DFT results

Zr2Pd9Ag (P4/mmm) | r2SCAN | elastic constant (C11): 227 GPa | elastic constant (C12): 144 GPa | elastic constant (C13): 142 GPa | elastic constant (C33): 225 GPa | elastic constant (C44): 88.6 GPa | elastic constant (C66): 92.0 GPa
HfZrPd2Cu2In2 (P-4m2) | r2SCAN | energy of formation: -0.51 eV per atom
LiPuSe2 (R-3m) | r2SCAN | electron mass (in the ab plane): 8.1 m_e
Co9Ge4B2 (I-42m) | r2SCAN | resistivity times mean free path along worst axis: 36.3 ×10⁻¹⁶ Ω m² | spin polarisation of current: 78 %
YMgNi (Pmma) | r2SCAN | unscreened plasma energy of free electrons: 3.10 eV | least unscreened plasma energy over polarisations: 2.30 eV | lowest plasmon: 12.54 eV | plasmonic quality −ε1/ε2 at 633 nm: 0.32 | sunlight absorbed by an opaque piece: 36 % | daylight through a 10 nm film: 27 %
Sr3Be2O5 (P21/c) | r²SCAN shifted to the HSE06 gap | onset of direct absorption at 1 per μm: 5.72 eV | calculated onset above band gap: 0.27 eV | onset of direct absorption at 10 per μm: 6.60 eV | direct absorption at 589 nm: 0.00 per μm | efficiency of an ideal solar cell 0.5 μm thick by direct absorption: 0.0 %
BaLa2CuS4 (Cmcm) | r²SCAN+rVV10 | states at the Fermi level per eV per atom of its element (Ba 5d): 0.13 | states at the Fermi level per eV per atom of its element (La 5d): 0.64 | states at the Fermi level per eV per atom of its element (La 4f): 0.086 | states at the Fermi level per eV per atom of its element (Cu 3d): 0.055 | states at the Fermi level per eV per atom of its element (S 3p): 0.045
C6H10CdN4O8S2 (P21/c) | r²SCAN+rVV10 | electrons per atom (filled shells, N 2p): 3.4 | band centre from the valence band top (filled shells, N 2p): -4.76 eV | electrons per atom (filled shells, H 1s): 0.5 | band centre from the valence band top (filled shells, H 1s): -6.76 eV | electrons per atom (filled shells, S 3p): 1.5 | band centre from the valence band top (filled shells, S 3p): -6.85 eV